Simulation summary

Mg₅ZnO₆ (P31m, #157), at 15 gigapascals by PBEsol => ΔV/V0 -14.48 %
Fe₅CuSe₆ (R3̄, #148), +1.5% isotropic strain within the (0001) plane by r2SCAN => DOS within ~0.4 eV of EF 0.824 states/eV per atom, spin polarization P close to the Fermi level -29.18 %, largest local magnetic moment (spin contribution) 3.093 μ_B
GeS, nanosheet, +0.75% uniaxial strain along the shortest lattice vector by SevenNet-0 (machine-learned potential) => softest optical mode frequency at q = 0 (negative if unstable) 59.19 cm^-1
full-Heusler Co₂CrGa by PBEsol => bulk modulus B0 228 GPa